Computed values

harmonic transition-state theory on RPBE//rev-vdW-DF2 run on decomposition of chemisorbed or physisorbed CH3CH(CH3)NCHCHN to surface-bound CH3CH(CH3)NCHCH and N on Ni/Si-terminated NiSi(111) finished: log10(kf/s⁻¹) at 200 °C = 1.3, log10(kf/s⁻¹) at 300 °C = 3.4, log10(kf/s⁻¹) at 400 °C = 4.8, log10 of the reverse rate coefficient in s⁻¹ per surface site at 300 °C, for unit coverages of the reacting species = -2.2
harmonic transition-state theory on rev-vdW-DF2 run on reaction TiH(N(CH3)2)2Cl* → Ti(N(CH3)2)2Cl* + H* on Al-terminated Al3Ti(110) (remark: this method missed its lab check on barriers) finished: log10(kf/s⁻¹) at 200 °C = 5.9, log10(kf/s⁻¹) at 300 °C = 7.3, log10(kf/s⁻¹) at 400 °C = 8.3, log10 of the reverse rate coefficient in s⁻¹ per surface site at 300 °C, for unit coverages of the reacting species = 8.4
harmonic transition-state theory on optB88-vdW//rev-vdW-DF2 run on H2O* + Br* → HBr* + OH* step on the (321) surface of Mo (remark: the same calculation in rev-vdW-DF2 missed its lab check on barriers) finished: log10 k_fwd (s⁻¹ per site, unit coverages) at 200 °C = 1.2, log10 k_fwd (s⁻¹ per site, unit coverages) at 300 °C = 3.1, log10 k_fwd (s⁻¹ per site, unit coverages) at 400 °C = 4.4, log10 of the reverse rate coefficient in s⁻¹ per surface site at 300 °C, for unit coverages of the reacting species = 11.1
harmonic transition-state theory on optB88-vdW//rev-vdW-DF2 run on reaction MoOCl4* + Si* → MoOCl3* + SiCl* on Si-terminated hexagonal MoSi2(10-11) (remark: the same calculation in rev-vdW-DF2 missed its lab check on barriers) finished: log10 k_fwd (s⁻¹ per site, unit coverages) at 200 °C = 6.3, log10 k_fwd (s⁻¹ per site, unit coverages) at 300 °C = 7.6, log10 k_fwd (s⁻¹ per site, unit coverages) at 400 °C = 8.5, log10 of the reverse rate coefficient in s⁻¹ per surface site at 300 °C, for unit coverages of the reacting species = 0.9
harmonic transition-state theory on rev-vdW-DF2 run on the reaction Rh(CH3C(CH2)CH3)Cl2* → RhCl2* + CH3C(CH2)CH3* on Al/Rh-terminated RhAl(110) (remark: this method missed its lab check on barriers; no saddle, as the path falls straight to the products) finished: log10(kf/s⁻¹) at 200 °C = 8.9, log10(kf/s⁻¹) at 300 °C = 9.6, log10(kf/s⁻¹) at 400 °C = 10.1, log10 of the reverse rate coefficient in s⁻¹ per surface site at 300 °C, for unit coverages of the reacting species = 8.2
harmonic transition-state theory on r²SCAN+rVV10//rev-vdW-DF2 run on H-transfer step from adsorbed CH2C(CH2)O to the Ru(10-15) surface, CH2C(CH2)O* → CH2C(CH)O* + H* (remark: the same calculation in rev-vdW-DF2 missed its lab check on barriers) finished: log10(kf/s⁻¹) at 200 °C = 8.5, log10(kf/s⁻¹) at 300 °C = 9.3, log10(kf/s⁻¹) at 400 °C = 9.8, log10 of the reverse rate coefficient in s⁻¹ per surface site at 300 °C, for unit coverages of the reacting species = 5.2
harmonic transition-state theory on rev-vdW-DF2 run on the reaction CH2C(O)CHN(CH2)CH2O* → CH2NCHC(CH2)O* + HCHO* on Cu(111) (remark: this method missed its lab check on barriers) finished: log10(kf/s⁻¹) at 200 °C = 4.6, log10(kf/s⁻¹) at 300 °C = 6.2, log10(kf/s⁻¹) at 400 °C = 7.4, log10 of the reverse rate coefficient in s⁻¹ per surface site at 300 °C, for unit coverages of the reacting species = 10.3
harmonic transition-state theory on rev-vdW-DF2 run on reaction Rh(C2H4)2(Cp)* + O* → Rh(C2H4)2* + cyclo[CH(O)CHCHCHCH]* on Rh(111) (remark: this method missed its lab check on barriers; the barrier may be too low, as DFT didn't follow the whole path; a lower minimum lies just before the saddle; only an estimate, as no saddle converged) finished: log10 k_fwd (s⁻¹ per site, unit coverages) at 200 °C = 8.4, log10 k_fwd (s⁻¹ per site, unit coverages) at 300 °C = 9.2, log10 k_fwd (s⁻¹ per site, unit coverages) at 400 °C = 9.8
harmonic transition-state theory on RPBE//rev-vdW-DF2 run on I-transfer step from adsorbed WOI to the W(110) surface, WOI* → WO* + I* finished: log10(kf/s⁻¹) at 200 °C = 8.7, log10(kf/s⁻¹) at 300 °C = 9.4, log10(kf/s⁻¹) at 400 °C = 9.8, log10 of the reverse rate coefficient in s⁻¹ per surface site at 300 °C, for unit coverages of the reacting species = 12.6
harmonic transition-state theory on rev-vdW-DF2 run on TiSi2(131) surface step SiHF2(ad) → SiF2(ad) + H(ad) (Strukturbericht C54, Si/Ti-terminated, cell edges a < b < c) (remark: this method missed its lab check on barriers) finished: log10(kf/s⁻¹) at 200 °C = 7.8, log10(kf/s⁻¹) at 300 °C = 8.8, log10(kf/s⁻¹) at 400 °C = 9.5, log10 of the reverse rate coefficient in s⁻¹ per surface site at 300 °C, for unit coverages of the reacting species = 9.4
harmonic transition-state theory on optB88-vdW//rev-vdW-DF2 run on cyclopentadiene dehydrogenation (CpH* → (Cp)* + H*) on Ni(111) (remark: the same calculation in rev-vdW-DF2 missed its lab check on barriers) finished: log10(kf/s⁻¹) at 200 °C = 10.3, log10(kf/s⁻¹) at 300 °C = 10.8, log10(kf/s⁻¹) at 400 °C = 11.2, log10 of the reverse rate coefficient in s⁻¹ per surface site at 300 °C, for unit coverages of the reacting species = 4.7, log10 of the reactive sticking probability at 300 °C = 0.0
harmonic transition-state theory on RPBE//rev-vdW-DF2 run on dissociation of Ta(CH3)2(NH3)Cl2* into Ta(CH3)2(NH2)Cl2* and H* on N-terminated ε-TaN(10-11) (remark: further bonds break past the saddle) finished: log10(kf/s⁻¹) at 200 °C = 3.4, log10(kf/s⁻¹) at 300 °C = 5.0, log10(kf/s⁻¹) at 400 °C = 6.2, log10 of the reverse rate coefficient in s⁻¹ per surface site at 300 °C, for unit coverages of the reacting species = -3.0
harmonic transition-state theory on RPBE//rev-vdW-DF2 run on the reaction CH* → C* + H* on Co(0001) finished: log10(kf/s⁻¹) at 200 °C = 1.6, log10(kf/s⁻¹) at 300 °C = 3.6, log10(kf/s⁻¹) at 400 °C = 5.1, log10 of the reverse rate coefficient in s⁻¹ per surface site at 300 °C, for unit coverages of the reacting species = 7.0
harmonic transition-state theory on RPBE//rev-vdW-DF2 run on reaction iPr-dad* → 2 CH3CH(CH3)NCH* on Si-terminated CoSi2(111), iPr-dad: 1,4-diisopropyl-1,4-diazabutadiene finished: log10(kf/s⁻¹) at 200 °C = 6.0, log10(kf/s⁻¹) at 300 °C = 7.3, log10(kf/s⁻¹) at 400 °C = 8.2, log10 of the reverse rate coefficient in s⁻¹ per surface site at 300 °C, for unit coverages of the reacting species = -0.2, log10 of the reactive sticking probability at 300 °C = -11.7
harmonic transition-state theory on optB88-vdW//rev-vdW-DF2 run on dissociation of adsorbed SiHCl3 into SiCl3* and H* on Si-terminated t-WSi2(112) (tetragonal) (remark: the same calculation in rev-vdW-DF2 missed its lab check on barriers) finished: log10(kf/s⁻¹) at 200 °C = 7.1, log10(kf/s⁻¹) at 300 °C = 7.9, log10(kf/s⁻¹) at 400 °C = 8.5, log10 of the reverse rate coefficient in s⁻¹ per surface site at 300 °C, for unit coverages of the reacting species = -2.8, log10 of the reactive sticking probability at 300 °C = -4.0
harmonic transition-state theory on rev-vdW-DF2 run on the reaction HCl* + O* → OH* + Cl* on Ni-terminated δ-Ni2Si(100) (axes b < a < c) (remark: this method missed its lab check on barriers) finished: log10 k_fwd (s⁻¹ per site, unit coverages) at 200 °C = 10.2, log10 k_fwd (s⁻¹ per site, unit coverages) at 300 °C = 10.5, log10 k_fwd (s⁻¹ per site, unit coverages) at 400 °C = 10.8, log10 of the reverse rate coefficient in s⁻¹ per surface site at 300 °C, for unit coverages of the reacting species = 2.1